Simulation summary

crystal; space group; theory; result; experimental value
CuGeAsS; R3m; r²SCAN; "cell parameter a 3.843 Å; c lattice constant 18.81 Å"; -
RuRhPt6; #123; r²SCAN; "cell parameter a 3.899 Å; c lattice constant 7.815 Å"; -
Mg2GeO4; #55; HSE06; "cell parameter a 5.060 Å; b lattice parameter 9.233 Å; c lattice constant 2.897 Å; mass density 4.545 g/cm^3; mean distance to the closest neighbouring atom 1.930 Å; shortest interatomic distance d_min 1.878 Å"; Mg2GeO4 (olivine, Pnma): density 4.018 g/cm³ (298 K)
Zr2Ti3NbN6; #156; r²SCAN; "cell parameter a 3.098 Å; c lattice constant 15.23 Å"; -